Within RPBE//rev-vdW-DF2, CH3C(C)CH2/Rh(111) (remark: the same calculation in rev-vdW-DF2 missed its lab check) is found to have a formation energy w.r.t. CH4(g) + H2(g) of 4.39 eV.
CH3CHCHC adsorbate on Al-terminated γ-TiAl (110) was studied in r2SCAN+rVV10//rev-vdW-DF2 (remark: the same calculation in rev-vdW-DF2 missed its lab check; the slab's lower magnetic state isn't used), where its formation energy w.r.t. CH4(g) + H2(g) equals 4.00 eV.
Within RPBE//rev-vdW-DF2, Rh(PF3)3/RhSi(011) (MnP-type, Si-terminated, axes b < a < c) (remark: the same calculation in rev-vdW-DF2 missed its lab check) is found to have a reaction energy to form it from solid rhodium and gaseous HF, PH3 and H2 of -5.39 eV.
Within optB86b-vdW on r2SCAN geometries, a neutral Zr vacancy in ZrB2 (P6/mmm) (rich limits set by the pure elements or spontaneous vacancies, ignoring other compounds) (remark: not checked against measurements; may not be converged with the cell's size) is found to have a formation energy under Zr-rich conditions of 5.39 eV and a formation energy under B-rich conditions of 2.24 eV.
Within HISS, an interstitial N2 molecule in amorphous In-Zn oxide (In:Zn = 1:1) (at a site beside a void where it rests at charge 0 as an N2 molecule, with N bonded to Zn at 2.22 Å, and N bonded to no metal, Fermi level at the conduction band minimum, against N2 gas) (remark: a learned potential made the glass; not checked against measurements; without dispersion; one site in one model) is found to have a ΔEf (charge 0) of 1.62 eV.
Within optB88-vdW//rev-vdW-DF2, CH3CH(CH2)CH3 adsorbed on the Al/Rh-terminated RhAl(110) surface (remark: the same calculation in rev-vdW-DF2 missed its lab check) is found to have a formation energy w.r.t. CH4(g) + H2(g) of 2.26 eV.
interstitial O in non-crystalline In2O3 (at a site where it rests at charge 0 as a peroxide ion, with O bonded to In at 2.13 Å, and O bonded to In at 2.11 Å, In at 2.17 Å, Fermi level at the conduction band minimum, against ½O2) was studied in r²SCAN (remark: a learned potential made the glass; not checked against measurements, and a related check on crystals missed; one site in one model; includes a lasting rearrangement of the glass), where its ΔEf (charge -2) equals -0.28 eV.
one N atom replacing one O atom in amorphous In-Zn oxide (In:Zn atomic ratio 1:3) (O site, host d(O–Zn) = 1.96, 1.96, 2.00, 2.05 Å, EF = E_CBM, μ = ½E(N2) and ½E(O2)) was studied in HISS (remark: a learned potential made the glass; not checked against measurements, and a related check on crystals missed; one site in one model), where its ΔEf (charge +1) equals 6.52 eV and its ΔEf (charge -1) equals 3.70 eV.
Within r²SCAN, an O vacancy near the interface of Hf0.5Zr0.5O2/SiO2 on Si(001) (4.7 Å into the amorphous Hf0.5Zr0.5O2 from interface 3, the second interface of SiO2 with Hf0.5Zr0.5O2, at a site bonded to 2 Hf + 1 Zr, Fermi level at the VBM of Si, against O2 molecules) (remark: one site in one model; not checked against measurements) is found to have a ΔEf, charge state 0 of 6.64 eV.
a single Cl-for-O substitution in an amorphous InGaZnO4 model obtained by cooling at 3 K ps⁻¹ (nearest neighbors of the original O atom: Zn (2.02 Å), In (2.07 Å), Zn (2.10 Å), In (2.12 Å), EF = EC, vs. ½Cl2 and ½O2) was studied in HSE06 (remark: a learned potential made the glass; not checked against measurements; one site in one model; includes a lasting rearrangement of the glass), where its ΔEf (charge +1) equals 1.70 eV.
Within rev-vdW-DF2, N(CH3)2 adsorbed on W(110) (remark: this method missed its lab check) is found to have an E_f [CH4(g)/NH3(g)/H2(g) reference] of 0.48 eV.
N_O in amorphous In-Ga-Zn-O (In:Ga:Zn = 1:2:1) (mean over sites, Fermi level at the conduction band minimum, against ½N2 and ½O2) was studied in DD-PBE0 (remark: a learned potential made the glass; not checked against measurements, and a related check on crystals missed), where its ΔEf (charge +1) equals 6.10 eV and its ΔEf (charge -1) equals 3.23 eV.
Within PBEsol on r2SCAN geometries, a neutral silicon vacancy (V_Si) in WSi2 (I4/mmm, no. 139) (remark: not checked against measurements; may not be converged with the cell's size) is found to have a formation energy relative to bulk Si of 2.30 eV.
interstitial O in amorphous In-Ga-Zn oxide (In:Ga:Zn = 4:1:1) (at a site where it rests at charge 0 as a peroxide ion, with O bonded to Zn at 2.04 Å, In at 2.20 Å, In at 2.46 Å, and O bonded to In at 2.10 Å, In at 2.35 Å, Fermi level at the conduction band minimum, against ½O2) was studied in HSE06 (remark: a learned potential made the glass; not checked against measurements, and a related check on crystals missed; one site in one model), where its ΔEf (charge 0) equals 1.06 eV and its ΔEf (charge -2) equals -0.43 eV.
Within rev-vdW-DF2, the cyclo-BBB adsorption structure on Mo(110) (remark: this method missed its lab check) is found to have a formation energy w.r.t. BH3(g) + H2(g) of -2.98 eV.
N_O in amorphous In-Ga-Zn-O (In:Ga:Zn = 5:1:3) (O site originally coordinated by Ga (1.85 Å) and two Zn (1.94, 1.95 Å), EF at the CBM, referenced to ½N2 and ½O2) was studied in DD-PBE0 (remark: a learned potential made the glass; not checked against measurements, and a related check on crystals missed; one site in one model), where its ΔEf (charge +1) equals 5.46 eV and its ΔEf (charge -1) equals 3.31 eV.
Within HSE06 (relaxed in HSE06), a-In-Ga-Zn-O (In:Ga:Zn = 2:1:1) containing an Cl_i defect (at a site where it rests at charge -1 as a chloride ion, with Cl bonded to Zn at 2.53 Å, Ga at 2.58 Å, In at 2.68 Å, Fermi level at the conduction band minimum, against ½Cl2) (remark: a learned potential made the glass; not checked against measurements; one site in one model) is found to have a ΔEf (charge -1) of -0.32 eV.
Within r²SCAN, F_O in amorphous In-Ga-Zn-O (In:Ga:Zn = 3:2:1) (O position with an original first shell of Ga at 1.82 Å, Zn at 1.88 Å and In at 2.14 Å, EC − EF = 0, w.r.t. ½F2 and ½O2) (remark: a learned potential made the glass; not checked against measurements; one site in one model; in a larger cell the conduction band may take its electrons) is found to have a ΔEf (charge -1) of 0.90 eV.
Within DD-PBE0, one H atom captured in an O vacancy in a-InGaZnO_x (In:Ga:Zn = 3:1:1) (mean over sites, Fermi level at the conduction band minimum, against ½O2 and ½H2) (remark: a learned potential made the glass; not checked against measurements; some of its traps are shallow in r2SCAN, and may ionise in a larger cell) is found to have a ΔEf (charge -1) of 4.43 eV.
Within r2SCAN+rVV10//rev-vdW-DF2, TiF2 on the Si/Ti-terminated C54 TiSi2(131) surface (a < b < c setting) (remark: the same calculation in rev-vdW-DF2 missed its lab check) is found to have an E_form (ref. Ti(s), HF(g), H2(g)) of -5.55 eV.
Within r2SCAN+rVV10//rev-vdW-DF2, Al(CH2CHCH2) adsorbed on the Al/Co-terminated CoAl(110) surface (remark: the same calculation in rev-vdW-DF2 missed its lab check; the slab's lower magnetic state isn't used) is found to have an E_form (ref. Al(s), CH4(g), H2(g)) of 1.30 eV.
Within HISS, one N atom replacing one O atom in amorphous Ga-Zn oxide (Ga:Zn atomic ratio 2:1) (relative to half a molecule each of N2 and O2, electron chemical potential at the CBM, O site originally bonded to Ga at 1.89, 1.93 and 1.96 Å) (remark: a learned potential made the glass; not checked against measurements, and a related check on crystals missed; a single hole may be bound too weakly; one site in one model) is found to have a ΔEf (charge 0) of 4.75 eV.
CNH adsorbed on N-terminated ε-TaN(10-11) was studied in optB88-vdW//rev-vdW-DF2 (remark: the same calculation in rev-vdW-DF2 missed its lab check), where its E_f [CH4(g)/NH3(g)/H2(g) reference] equals 0.54 eV.
Within RPBE//rev-vdW-DF2, star-C4 adsorbed on Al/Ni-terminated NiAl(110) (star-C4: three bare carbon atoms around a fourth) (remark: the same calculation in rev-vdW-DF2 missed its lab check) is found to have a formation energy w.r.t. CH4(g) + H2(g) of 10.65 eV.
Within RPBE//rev-vdW-DF2, SiF2N(CH3)2 adsorbed on the Co/Si-terminated CoSi2(110) surface (remark: the same calculation in rev-vdW-DF2 missed its lab check) is found to have a formation energy referenced to gas-phase CH4, NH3, SiH4, HF and H2 of -0.64 eV.
CCHCHCHCC/Cu(111) was studied in RPBE//rev-vdW-DF2 (remark: the same calculation in rev-vdW-DF2 missed its lab check), where its formation energy w.r.t. CH4(g) + H2(g) equals 11.05 eV.
a water molecule taken up intact or as two OH groups by an amorphous oxide of indium, gallium and zinc in the atomic ratio 2:1:2 (at a site beside a void where it rests at charge 0 as two hydroxyls, with O bonded to In at 2.10 Å, In at 2.12 Å, and O bonded to Zn at 2.06 Å, Zn at 2.16 Å, In at 2.32 Å, Fermi level at the conduction band minimum, against water vapour) was studied in HSE06 (relaxed in HSE06) (remark: a learned potential made the glass; not checked against measurements, and a related check on crystals missed; without dispersion; one site in one model; includes a lasting rearrangement of the glass), where its ΔEf (charge 0) equals -1.16 eV.
Within r2SCAN+rVV10//rev-vdW-DF2, the cyclo-CCCH(O)CHCH adsorption structure on Ru(10-11) (remark: the same calculation in rev-vdW-DF2 missed its lab check) is found to have an E_f [H2O(g)/CH4(g)/H2(g) reference] of 5.92 eV.
one N atom replacing one O atom in amorphous In-Zn oxide (In:Zn atomic ratio 1:2) (O site, host d(O–In) = 2.11, 2.13, 2.26, 2.32 Å, EF = E_CBM, μ = ½E(N2) and ½E(O2)) was studied in HISS (remark: a learned potential made the glass; not checked against measurements, and a related check on crystals missed; a single hole may be bound too weakly; one site in one model), where its ΔEf (charge 0) equals 5.22 eV.
a-In-Ga-Zn-O (In:Ga:Zn = 1:4:1) containing an O_i defect (at a site where it rests at charge 0 as a peroxide ion, with O bonded to Ga at 1.85 Å, and O bonded to Ga at 1.87 Å, Ga at 2.26 Å, Fermi level at the conduction band minimum, against ½O2) was studied in r²SCAN (remark: a learned potential made the glass; not checked against measurements, and a related check on crystals missed; one site in one model), where its ΔEf (charge 0) equals 0.72 eV.
Within r2SCAN+rVV10//rev-vdW-DF2, SiF3 adsorbed on Si-terminated t-MoSi2(112) (remark: the same calculation in rev-vdW-DF2 missed its lab check) is found to have an E_f [HF(g)/SiH4(g)/H2(g) reference] of -4.94 eV.
CHNH adsorbate on TaSi2(10-12), Si-terminated was studied in optB88-vdW//rev-vdW-DF2 (remark: the same calculation in rev-vdW-DF2 missed its lab check), where its E_f [CH4(g)/NH3(g)/H2(g) reference] equals 0.83 eV.